Calculated properties

| crystal | symmetry | system | functional | result |
|---|---|---|---|---|
| Y3SnC | Pm-3m | on the lattice of Y3PbC | WC | D(E) averaged from about 0.2 eV below to about 0.2 eV above EF 0.435 states/eV per atom |
| Pd2ScZn2 | C2/m, no. 12 | - | HSE12 | D(E) averaged from about 0.2 eV below to about 0.2 eV above EF 0.261 states/eV per atom |
| Fe2Pt | Fm-3m, no. 225 | - | SCAN | D(E) averaged from about 0.2 eV below to about 0.2 eV above EF 0.985 states/eV per atom; average vF 3.038 10⁵ m/s; spin polarization near EF -75.70 %; maximum local spin moment 3.279 μ_B |
| AlZnZr2 | P4/mmm, no. 123 | - | optB88-vdW | D(E) averaged from about 0.2 eV below to about 0.2 eV above EF 0.814 states/eV per atom; average vF 3.362 10⁵ m/s |
| AlSc2Si | Pmma, no. 51 | at the lattice parameters of Sc2GaAl | DFT-r2SCAN | D(E) averaged from about 0.2 eV below to about 0.2 eV above EF 0.756 states/eV per atom |
| HfMo4Sc | F-43m, no. 216 | under 10 GPa pressure | optB88-vdW | D(E) averaged from about 0.2 eV below to about 0.2 eV above EF 0.729 states/eV per atom |
| AuScZn2 | Fm-3m, no. 225 | - | optB88-vdW | D(E) averaged from about 0.2 eV below to about 0.2 eV above EF 0.304 states/eV per atom; average vF 6.514 10⁵ m/s |
| face-centered tetragonal In | - | - | DFT-HSE06 | D(E) averaged from about 0.2 eV below to about 0.2 eV above EF 0.376 states/eV per atom; average vF 17.80 10⁵ m/s |
| HfNbSe2Te2 | P-3m1, no. 164 | at the lattice parameters of HfTiSe2Te2 | DFT (LDA) | D(E) averaged from about 0.2 eV below to about 0.2 eV above EF 0.618 states/eV per atom |
| Ir3PtCu4 | P4/mmm | - | WC | D(E) averaged from about 0.2 eV below to about 0.2 eV above EF 1.383 states/eV per atom |
| CrNb5 | Cmmm, no. 65 | under 5 GPa pressure | r²SCAN+rVV10 | D(E) averaged from about 0.2 eV below to about 0.2 eV above EF 1.174 states/eV per atom |
| AgCd2Zr | P4/mmm, no. 123 | - | DFT-PBEsol | D(E) averaged from about 0.2 eV below to about 0.2 eV above EF 0.973 states/eV per atom; average vF 3.706 10⁵ m/s; arithmetic mean of the Voigt and Reuss shear moduli 31.23 GPa; VRH-averaged elastic modulus E 84.67 GPa; elastic modulus C11 113.3 GPa; elastic modulus C12 92.96 GPa |
| NbSiP | P4/nmm | - | OFR2 | D(E) averaged from about 0.2 eV below to about 0.2 eV above EF 0.230 states/eV per atom |
| Au3In | Pmmn | -2% uniaxial strain along [001] | DFT-PBEsol | D(E) averaged from about 0.2 eV below to about 0.2 eV above EF 0.321 states/eV per atom; uniaxial normal stress (compression negative) -1.481 GPa |
| MoPd3 | Pmm2, no. 25 | - | DFT-HSE06 | D(E) averaged from about 0.2 eV below to about 0.2 eV above EF 0.897 states/eV per atom; average vF 3.513 10⁵ m/s |
| Ni5Ta | P-62m, no. 189 | - | r²SCAN+SOC | D(E) averaged from about 0.2 eV below to about 0.2 eV above EF 0.761 states/eV per atom |